DFT results

With PBE, we obtain for ScAl3O6 in Cm a Sc-site bond length averaged over the 4 nearest neighbours of 2.003 Å.
Calculations on Sc2GaN3 in Pm with PBEsol yield a Sc-site bond length averaged over the 4 nearest neighbours of 2.081 Å.
With PBE, we obtain for Sc$_{3}$GaN$_{4}$ in Pm a Sc-site bond length averaged over the 4 nearest neighbours of 2.151 Å.
Calculations on NbScP$_{2}$I$_{2}$ in P2/m with PBE+D3(BJ) yield a Sc-site bond length averaged over the 4 nearest neighbours of 2.576 Å.
Calculations on Ga$_{5}$ScN$_{6}$ in Cm with PBE yield a Sc-site bond length averaged over the 4 nearest neighbours of 2.072 Å.